Calculated properties

| Formula | Case | Method | Calculated VBM–CBM gap [eV] |
|---|---|---|---|
| CoO₂ | two-dimensional crystal, bilayer, parallel stacking, O over O | LDA+U | 0.86 |